With binary-encounter-Bethe (BEB) theory on G0W0 levels//ωB97X-D3(BJ), we obtain for gaseous In(SH)2 (name: bis(sulfanyl)indium) (remark: not checked against measurements) an electron-impact ionization rate constant (Maxwellian EEDF, Te = 2 eV) of 7.5e-16 m³/s, an electron-impact ionization rate constant (Maxwellian EEDF, Te = 3 eV) of 4.9e-15 m³/s, an electron-impact ionization rate constant (Maxwellian EEDF, Te = 5 eV) of 2.6e-14 m³/s and an electron-impact ionization rate constant (Maxwellian EEDF, Te = 10 eV) of 1.1e-13 m³/s.
With binary-encounter-Bethe (BEB) theory on G0W0 levels//ωB97X-D3(BJ), we obtain for gaseous MoO2Et (name: ethyldioxomolybdenum) (remark: not checked against measurements) an electron-impact ionization rate constant (Maxwellian EEDF, Te = 2 eV) of 3.5e-16 m³/s, an electron-impact ionization rate constant (Maxwellian EEDF, Te = 3 eV) of 2.8e-15 m³/s, an electron-impact ionization rate constant (Maxwellian EEDF, Te = 5 eV) of 1.8e-14 m³/s and an electron-impact ionization rate constant (Maxwellian EEDF, Te = 10 eV) of 9.3e-14 m³/s.
Calculations on gaseous Te(NH2)(NHtBu) (name: amido(tert-butylamido)tellurium) with binary-encounter-Bethe (BEB) theory on Hartree-Fock orbitals with an ωB97M-V threshold (remark: not checked against measurements) yield an electron-impact ionization rate constant (Maxwellian EEDF, Te = 2 eV) of 9e-16 m³/s, an electron-impact ionization rate constant (Maxwellian EEDF, Te = 3 eV) of 5.6e-15 m³/s, an electron-impact ionization rate constant (Maxwellian EEDF, Te = 5 eV) of 3.1e-14 m³/s and an electron-impact ionization rate constant (Maxwellian EEDF, Te = 10 eV) of 1.5e-13 m³/s.
Calculations on gaseous W(O)Et4 (name: tetraethyloxotungsten) with binary-encounter-Bethe (BEB) theory on G0W0 levels//ωB97X-D3(BJ) (remark: not checked against measurements) yield an electron-impact ionization rate constant (Maxwellian EEDF, Te = 2 eV) of 8.8e-16 m³/s, an electron-impact ionization rate constant (Maxwellian EEDF, Te = 3 eV) of 6.9e-15 m³/s, an electron-impact ionization rate constant (Maxwellian EEDF, Te = 5 eV) of 4.5e-14 m³/s and an electron-impact ionization rate constant (Maxwellian EEDF, Te = 10 eV) of 2.3e-13 m³/s.
With binary-encounter-Bethe (BEB) theory on Hartree-Fock orbitals with an ωB97M-V threshold, we obtain for gaseous c-C2H4O (name: ethylene oxide) (remark: not checked against measurements) an electron-impact ionization rate constant (Maxwellian EEDF, Te = 2 eV) of 8.5e-17 m³/s, an electron-impact ionization rate constant (Maxwellian EEDF, Te = 3 eV) of 8.1e-16 m³/s, an electron-impact ionization rate constant (Maxwellian EEDF, Te = 5 eV) of 6.1e-15 m³/s and an electron-impact ionization rate constant (Maxwellian EEDF, Te = 10 eV) of 3.7e-14 m³/s.
Calculations on gaseous MoO2I (name: iododioxomolybdenum) with binary-encounter-Bethe (BEB) theory on G0W0 levels//ωB97X-D3(BJ) (remark: not checked against measurements) yield an electron-impact ionization rate constant (Maxwellian EEDF, Te = 2 eV) of 3.6e-16 m³/s, an electron-impact ionization rate constant (Maxwellian EEDF, Te = 3 eV) of 3e-15 m³/s, an electron-impact ionization rate constant (Maxwellian EEDF, Te = 5 eV) of 1.9e-14 m³/s and an electron-impact ionization rate constant (Maxwellian EEDF, Te = 10 eV) of 9.3e-14 m³/s.
Calculations on gaseous WF3Cl3 (name: trichlorotrifluorotungsten) with binary-encounter-Bethe (BEB) theory on G0W0 levels//ωB97X-D3(BJ) (remark: not checked against measurements) yield an electron-impact ionization rate constant (Maxwellian EEDF, Te = 2 eV) of 1.7e-16 m³/s, an electron-impact ionization rate constant (Maxwellian EEDF, Te = 3 eV) of 1.9e-15 m³/s, an electron-impact ionization rate constant (Maxwellian EEDF, Te = 5 eV) of 1.6e-14 m³/s and an electron-impact ionization rate constant (Maxwellian EEDF, Te = 10 eV) of 9.9e-14 m³/s.
With binary-encounter-Bethe (BEB) theory on G0W0 levels//ωB97X-D3(BJ), we obtain for gaseous TaHF2 (name: difluorohydridotantalum) (remark: not checked against measurements; a ground state's spin is unsure) an electron-impact ionization rate constant (Maxwellian EEDF, Te = 2 eV) of 3.7e-16 m³/s, an electron-impact ionization rate constant (Maxwellian EEDF, Te = 3 eV) of 2.3e-15 m³/s, an electron-impact ionization rate constant (Maxwellian EEDF, Te = 5 eV) of 1.2e-14 m³/s and an electron-impact ionization rate constant (Maxwellian EEDF, Te = 10 eV) of 5.6e-14 m³/s.
Calculations on gaseous La(NH2)2 (name: diamidolanthanum) with binary-encounter-Bethe (BEB) theory on G0W0 levels//ωB97X-D3(BJ) (remark: not checked against measurements) yield an electron-impact ionization rate constant (Maxwellian EEDF, Te = 2 eV) of 4.4e-15 m³/s, an electron-impact ionization rate constant (Maxwellian EEDF, Te = 3 eV) of 1.5e-14 m³/s, an electron-impact ionization rate constant (Maxwellian EEDF, Te = 5 eV) of 4.8e-14 m³/s and an electron-impact ionization rate constant (Maxwellian EEDF, Te = 10 eV) of 1.5e-13 m³/s.
Calculations on gaseous MoEtCl (name: chloro(ethyl)molybdenum) with binary-encounter-Bethe (BEB) theory on G0W0 levels//ωB97X-D3(BJ) (remark: not checked against measurements) yield an electron-impact ionization rate constant (Maxwellian EEDF, Te = 2 eV) of 9e-16 m³/s, an electron-impact ionization rate constant (Maxwellian EEDF, Te = 3 eV) of 5.7e-15 m³/s, an electron-impact ionization rate constant (Maxwellian EEDF, Te = 5 eV) of 3e-14 m³/s and an electron-impact ionization rate constant (Maxwellian EEDF, Te = 10 eV) of 1.3e-13 m³/s.
Calculations on gaseous HfEtCl (name: chloro(ethyl)hafnium) with binary-encounter-Bethe (BEB) theory on G0W0 levels//ωB97X-D3(BJ) (remark: not checked against measurements; the spin-orbit correction may lower a closed shell slightly too much) yield an electron-impact ionization rate constant (Maxwellian EEDF, Te = 2 eV) of 1.5e-15 m³/s, an electron-impact ionization rate constant (Maxwellian EEDF, Te = 3 eV) of 7.5e-15 m³/s, an electron-impact ionization rate constant (Maxwellian EEDF, Te = 5 eV) of 3.4e-14 m³/s and an electron-impact ionization rate constant (Maxwellian EEDF, Te = 10 eV) of 1.4e-13 m³/s.
With binary-encounter-Bethe (BEB) theory on G0W0 levels//ωB97X-D3(BJ), we obtain for gaseous RhBr3 (name: rhodium tribromide) (remark: not checked against measurements; a ground state's spin is unsure) an electron-impact ionization rate constant (Maxwellian EEDF, Te = 2 eV) of 6.9e-16 m³/s, an electron-impact ionization rate constant (Maxwellian EEDF, Te = 3 eV) of 5.4e-15 m³/s, an electron-impact ionization rate constant (Maxwellian EEDF, Te = 5 eV) of 3.2e-14 m³/s and an electron-impact ionization rate constant (Maxwellian EEDF, Te = 10 eV) of 1.5e-13 m³/s.